First-principles data

HSE06 gives the (10-10) surface of SrPtZn [P-62m] (6.3 Å film) a density of electronic states g(E) within roughly 0.2 eV on either side of the Fermi level of 0.246 states/eV per atom.
PBEsol predicts that the (100) facet of SnZnPdIr [I-4m2, No. 119] (8.3 Å thick) (remark: doubtful) has a density of electronic states g(E) within roughly 0.2 eV on either side of the Fermi level of 0.494 states/eV per atom.